Q: What does r²SCAN give for monoclinic Zr2Fe5SiB2 (Pm)?
A: The Drude plasma frequency is 1.84 eV, the rms electron group velocity at EF is 2.02 ×10⁵ m/s, the resistivity–mean free path product (ρλ) is 36.0 ×10⁻¹⁶ Ω m², the ωp,min is 1.05 eV, the largest intraband plasma frequency is 2.64 eV and the figure of merit ρλ along the optimal transport axis is 20.1 ×10⁻¹⁶ Ω m².

Q: What does r²SCAN give for monoclinic RhPd8Zn2 (C2/m)?
A: The Drude plasma frequency is 3.61 eV, the rms electron group velocity at EF is 2.68 ×10⁵ m/s, the resistivity–mean free path product (ρλ) is 12.9 ×10⁻¹⁶ Ω m², the ωp,min is 2.93 eV, the largest intraband plasma frequency is 3.96 eV and the figure of merit ρλ along the optimal transport axis is 11.6 ×10⁻¹⁶ Ω m².

Q: What does r²SCAN give for orthorhombic ScCo2GeC (Cmcm)?
A: The Drude plasma frequency is 3.10 eV, the rms electron group velocity at EF is 3.83 ×10⁵ m/s, the resistivity–mean free path product (ρλ) is 20.4 ×10⁻¹⁶ Ω m², the ωp,min is 2.74 eV, the largest intraband plasma frequency is 3.37 eV and the figure of merit ρλ along the optimal transport axis is 17.7 ×10⁻¹⁶ Ω m².

Task: estimate the r²SCAN result for tetragonal Sc3Pd4Ga (P4/mmm).
Answer: Drude plasma frequency 5.08 eV, rms electron group velocity at EF 5.56 ×10⁵ m/s, resistivity–mean free path product (ρλ) 11.0 ×10⁻¹⁶ Ω m², ωp,min 4.85 eV, largest intraband plasma frequency 5.53 eV and figure of merit ρλ along the optimal transport axis 8.85 ×10⁻¹⁶ Ω m²